amorphous-phase InGaZnO$_4$, Zn atom (bonded to 4 O; 3.98 Å from the defect) at an O vacancy holding two H (charge 0; as two H on metals; the missing O was bonded to 2 Ga and 1 Zn; nearest metals Ga at 1.7 Å, Ga at 1.9 Å, Zn at 2.0 Å, Zn at 3.8 Å and In at 3.9 Å) by HSE06 on r2SCAN geometries (remark: such values missed their lab check; a learned potential made the glass) -> ⁶⁷Zn NMR quadrupolar coupling parameter C_Q -12.5 MHz
Cl/NH-terminated β-Si$_3$N$_4$(0001) (6.0 Cl/nm², 6.0 NH/nm²), etch step (*N)2(*NH)SiCl + HF(g) + NH3(g) → (*N)2(*NH)SiF + HCl(g) + NH3(g) (HF replacing Cl, with NH3 as the proton's relay), lateral cell size: 1.50 nm² by RPBE//r2SCAN+rVV10 (remark: not checked against measurements) -> energy change on co-adsorbing the two unreacted molecules (negative means bound) -0.22 eV, reaction energy from separated reactants to separated products -0.74 eV
diamond cubic elemental silicon, Ga-Zn pair ($\mathrm{Ga_{Si}}$–$\mathrm{Zn_{Si}}$), most favourable atomic arrangement for each defect charge by DD-r2SCAN -> lowest principal value of the defect elastic dipole, q = -1, Fermi energy at the valence-band maximum (expansion positive) -4.1 eV, second-largest principal value of the elastic dipole tensor P$_{ij}$ at q = -1 with the Fermi level at the valence band edge (positive sign for expansion) 8.5 eV, maximum eigenvalue of the elastic dipole tensor P$_{ij}$ for q = -1 and E$_F$ = E$_{VBM}$ (positive = expansive) 8.5 eV
the reaction N2* → 2 N* on Si-terminated tetragonal MoSi2(112) precovered with 16.9 Si per nm², 1.24 nm² cell by r2SCAN+rVV10//rev-vdW-DF2 (remark: the same calculation in rev-vdW-DF2 missed its lab check on clean surfaces' barriers; the layer has a lower arrangement that the search missed; the surface itself rearranges; counts from the reactant's rearranged layer) -> transition-state level on the energy profile, with the gas-phase reactant as zero 0.42 eV, change in apparent activation energy relative to the clean surface, both measured from the gas phase -0.52 eV
one Co atom on free-standing pristine graphene, at 6% biaxial tension by HSE06+rVV10 on r2SCAN+rVV10 geometries (remark: the same calculation in r2SCAN+rVV10 missed its lab check) -> binding energy at the most stable site, relative to the free atom (positive = bound) 0.72 eV, transition-state energy for penetration relative to the free atom 2.04 eV
bare cubic TaN(100), distorted, F atom (in C4F6; bonded to C; F-C 1.29 Å; one of 2 alike) of reacted octafluorocyclobutane (split into C4F6 (on Ta) and 2 × F (on Ta)), coverage 0.65 per nm² by RPBE ΔSCF on r2SCAN+rVV10 geometries (remark: its lab check passed, but had no case like this; the thin slab distorts; the surface is metastable, as it has a lower form; the slab is probably too thin, so it may be 0.4 eV off; other products may be lower) -> F 1s core-level binding energy relative to E$_F$ (calibrated against one experimental peak) 689.00 eV
gaseous BCl2(OiPr), name: dichloro(isopropoxy)borane by ωB97M-V//ωB97X-D3(BJ) (remark: not checked against measurements; the ion is at best metastable) -> vertical detachment energy of the anion 1.12 eV
gas-phase reaction [GaH]2 → 2 GaH by r2SCAN-D4//PBE0-D3(BJ) (remark: not checked against measurements) -> enthalpy of dissociation at 298 K 137.0 kJ mol⁻¹
a-SiO$_2$ (4.1 F/nm²), C atom (in C3H6O; bonded to 3 H and C; C-C 1.51 Å) of reacted acetone (inserted into a surface Si-O bond), adsorbed at an areal density of 0.69/nm² by PBEsol ΔSCF on r2SCAN+rVV10 geometries (remark: its lab check passed, but had no case like this; one small patch, and a learned potential made the glass; the surface is metastable, as it has a lower form; other products may be lower) -> C 1s XPS peak position on a binding-energy scale zeroed at the adsorbate-free surface's vacuum level and calibrated with one measured line 290.43 eV
clean (110) facet of W, reaction Mo(CO)6 → Mo(CO)5* + CO* at a full inhibitor layer of butylamine (bound by BuNH2 → C4H10N* + ½ H2; 6.1 per nm²), less one molecule per cell,, 1.48 nm² periodic slab model by rev-vdW-DF2//r2SCAN+rVV10 (remark: not checked against measurements; the inhibitors move aside, over an unknown barrier) -> reaction energy to the adsorbed products, relative to the separated reactants -0.56 eV
amorphous InGaZnO_x (In/Ga/Zn molar ratio 1/1/4), O atom (bonded to 2 In, 1 Ga and 1 Zn; 3.89 Å from the defect) at an O vacancy holding one H (charge +1; as H on metal; the missing O was bonded to 1 Ga and 2 Zn; nearest metals Zn at 1.9 Å, Ga at 1.9 Å, Zn at 2.3 Å, Zn at 3.5 Å and In at 3.6 Å) by LAK on r2SCAN geometries (remark: such values missed their lab check; a learned potential made the glass) -> electric quadrupole coupling constant C_Q of the O-17 nucleus 3.58 MHz
substitutional Br at a lattice site 3.9 Å below the stepped Ru(10$\bar{1}$5) surface by RPBE on rescaled rev-vdW-DF2 geometries (remark: the same calculation in rev-vdW-DF2 missed its lab check on pure metals) -> substitution energy of Br for Ru (Br referenced to gas-phase HBr minus ½ H$_2$, Ru to solid Ru) 4.67 eV
attack of aqueous F⁻, accompanied by NH$_4$⁺, that breaks the Si–Si bond of the Si cluster model Si(SiH$_3$)(OH)$_2$-SiH$_3$, associative route in 1 M pre-associated etchant with 3 extra explicit solvent waters by r2SCAN-D4/SMD//B3LYP-D4 (remark: this method missed its lab check; the change with temperature is unreliable) -> base-10 logarithm of the per-bond Eyring rate in s⁻¹ at 80 °C and a pre-associated etchant concentration of 1 mol L⁻¹ 4.7
alpha-Al2O3 [R-3c], interstitial C, net spin 0 μB at charge 0 and 1 μB at charge -1 by DFT-r2SCAN (remark: a lower electronic state was found; from an extrapolated curve; such barriers missed their lab check, and real ones can be far lower) -> classical activation energy for hole capture at charge -1, from the CC diagram 1.12 eV
dissociative ionization of gaseous Mo(C₂H₄)(CO)₃ to Mo(CO)₃⁺ + C₂H₄ + 2e⁻ by electron impact by PBE0-D3(BJ)//ωB97X-D3(BJ) (remark: not checked against measurements) -> reaction threshold energy from thermochemistry at 0 K 9.41 eV
O-site vacancy in 1:5 In:Zn amorphous oxide (cation atomic ratio), structure 3, 150 atoms per cell, E$_F$ = E$_C$, μ = ½E(O$_2$) by DFT-r2SCAN (remark: a learned potential made the glass; not checked against measurements; corrected for the glass's own relaxation; a lower path may be missing) -> combined formation (lowest) and long-range migration energy, E$_f$ + E$_b$, in the +2 charge state 2.91 eV
amorphous Ga-Zn oxide (Ga:Zn = 2:1), Ga atom (bonded to 4 O; 3.92 Å from the defect) at interstitial H (charge -1; as a hydroxyl; nearest metals Ga at 2.4 Å, Zn at 2.4 Å, Ga at 2.7 Å, Ga at 2.9 Å and Ga at 2.9 Å) by DFT-r2SCAN (remark: not checked against measurements; a learned potential made the glass; metals trap two of the electrons, and in HSE06 such forms are almost never as stable as charge +1; includes a lasting rearrangement of the glass; without the cell's charged background, about 0.2 eV higher per unit of positive charge; with the core hole its sign may differ) -> initial-state gallium 1s core-electron binding energy minus its mean value in the film without defects 0.41 eV, initial-state Ga 1s core-level shift (CLS) from the same atom's binding energy in the pristine structure 0.26 eV
bixbyite diindium trioxide [#206], Ni-for-In substitution ($\mathrm{Ni_{In}}$), charge 0, spin 1/2, on the In site with 6 O at a mean 2.18 Å, about Ci symmetry, nucleus: O with 1 Ni at 1.96 Å and 3 In at 2.19 to 2.25 Å, 1.96 Å from the atom with the most spin, mean of 2 alike by r2SCAN on HSE06 geometries (remark: in a test radical the isotropic part was over 25% off the all-electron value) -> ¹⁷O Fermi contact term -9.39 MHz, uniaxial hyperfine constant b of the oxygen-17 nucleus (A∥ = a + 2b) 3.43 MHz
cubic yttrium sesquioxide, Sb-for-Y substitution ($\mathrm{Sb_{Y}}$), charge 0, on the Y site with 6 O at 2.28 Å, atom: O with 3 Y at 2.17 to 2.26 Å and 1 Sb at 2.52 Å, 2.5 Å from the defect by DFT-r2SCAN -> ground-state Bader charge of O -1.43 e, Bader charge difference Δq of O (defective minus pristine crystal) 0.04 e
amorphous InGaZnO_x (In/Ga/Zn molar ratio 1/3/6), O atom (neighbours Zn at 1.93 Å (which has 3 O), Zn at 1.97 Å (4 O), Zn at 2.02 Å (4 O), Zn at 2.16 Å (4 O); 5.0 Å from the defect) at an O vacancy holding one H (charge 0; as H on metal; the missing O was bonded to 1 Ga and 3 Zn; nearest metals Ga at 1.8 Å, Zn at 2.0 Å, Zn at 2.0 Å, Zn at 2.6 Å and In at 3.3 Å) by LAK on r2SCAN geometries (remark: not checked against measurements; a learned potential made the glass; this form is never the stable one in HSE06) -> ¹⁷O isotropic hyperfine coupling constant -62.0 MHz, ¹⁷O HFC tensor principal value of least magnitude -50.6 MHz, ¹⁷O hyperfine principal value (intermediate in magnitude) -50.7 MHz, largest-magnitude principal value of the ¹⁷O hyperfine tensor -84.7 MHz
o-HfO$_2$ (Pca2₁, polar), -1% biaxially strained (001) film, homogeneous polarization reversal, O ions traversing the metal planes, Pbcm path by DFT-PBEsol (remark: the same calculation in r2SCAN+rVV10 missed its lab check; real films switch at far lower fields) -> intrinsic coercive field from the maximum slope of the switching path, forward 18.5 MV/cm, intrinsic coercive field for backward switching, from the steepest slope of the energy path 18.5 MV/cm
elemental rhodium (Rh) [#225], freestanding 0.4-nm-thick (110)-oriented thin film, 3-layer slab at 300 K, current in the [001] direction by PBEsol + non-self-consistent spin-orbit coupling on rescaled r2SCAN geometries (remark: not checked against measurements; functionals differ widely on its moments; run without spin, though it may be magnetic) -> conductance per unit width in the ballistic limit (Fermi energy shifted by -0.2 eV) 6.46 G₀/nm, conductance per unit width in the ballistic limit (Fermi energy shifted by -0.1 eV) 5.84 G₀/nm, conductance per unit width in the ballistic limit (Fermi energy shifted by +0.1 eV) 7.85 G₀/nm, conductance per unit width in the ballistic limit (Fermi energy shifted by +0.2 eV) 8.16 G₀/nm
gas-phase reaction [Lu(OH)3]2 → 2 Lu(OH)3 by a collision-limit estimate on PBE0-D3(BJ) (remark: not checked against measurements) -> upper-limit estimate of log10(k$_∞$ / s⁻¹) at T = 200 °C -12.8, upper-limit estimate of log10(k$_∞$ / s⁻¹) at T = 300 °C -7.3, upper-limit estimate of log10(k$_∞$ / s⁻¹) at T = 400 °C -3.5
the intermediate in the aqueous cleavage of the Ge-Ge bond of GeH2(GeH3)-GeH3 (a cluster model of germanium) by F⁻, 3 further explicit waters, etchant at 1 mol/L, direct path with no adduct; at this point: with the bond broken and a new group on the center by ωB97M-V/SMD//B3LYP-D4 -> Wiberg bond index of the Ge–Ge bond to the leaving group 0.07, intrinsic atomic orbital partial charge on the central germanium atom 0.67 e, IAO charge on the leaving Ge -0.33 e, new-bond Ge–F Wiberg index 0.49